Simulation summary

crystal  case  theory  remark  result
clean, dimerized Si0.5Ge0.5(100) with p(2x2) dimer buckling  Cl atom (bonded to Si; Cl-Si 2.20 Å) of intact adsorbed Si2Cl6, coverage 0.82 × 10¹⁴ cm⁻²  r2SCAN ΔSCF on r2SCAN+rVV10 geometries  not checked against measurements; one random arrangement of the alloy; at best metastable, as a reacted form is lower  Cl 2p3/2 BE shift (reference: Cl attached to Si in Si2Cl6 vapor) -3.29 eV; Cl 2p3/2 CLS in the initial-state approximation, relative to Cl bonded to Si in isolated Si2Cl6 molecules -1.22 eV; Cl 2p3/2 BE shift due to final-state effects, referenced to Cl bound to Si in Si2Cl6 vapor -2.07 eV
clean monoclinic HfO2(001) surface  Cl atom (in Cl4Ta; bonded to Ta, and to Hf of the surface; one of 2 alike) of reacted TaCl5 (split into Cl4Ta (on Hf and O) and Cl (on Hf)), coverage 0.95 × 10¹⁴ cm⁻²  r2SCAN ΔSCF on r2SCAN+rVV10 geometries  not checked against measurements; the surface is metastable, as it has a lower form; other products may be lower  E_B(Cl 2p3/2) minus mean E_B of the 5 Cl bonded to Ta in gaseous TaCl5 -1.33 eV; initial-state term of the Cl 2p3/2 core-level binding-energy shift relative to Cl with an Ta neighbour in gaseous TaCl5, averaged over 5 such atoms -0.34 eV; screening contribution to the Cl 2p3/2 CLS with respect to Cl bonded to Ta in TaCl5(g), averaged over 5 such reference atoms -0.99 eV
clean Ir(111)  Cl atom (in Cl3Mo; bonded to Mo) of the adsorbed product of the step MoCl4* → MoCl3* + Cl* (earlier: MoCl5 dissociates at its bond to Cl), coverage 0.98 × 10¹⁴ cm⁻²  RPBE ΔSCF on r2SCAN+rVV10 geometries  not checked against measurements; the product may have lower forms; a charge-transfer final state, so the main line may lie higher  Cl 2p3/2 BE shift (after adding the work function of the surface without adsorbates, reference: Cl attached to H in HCl vapor) -4.56 eV
bare (10-10) face of GaN  Cl atom (bonded to Cl) of intact adsorbed Cl2, coverage 1.01 × 10¹⁴ cm⁻²  HSE06 ΔSCF on r2SCAN+rVV10 geometries  not checked against measurements; at best metastable, as a reacted form is lower; less sure, as electrons probably drifted into a level that the hole pulls down  Cl 2p3/2 binding energy minus that of Cl bonded to Cl in gaseous Cl2 -5.37 eV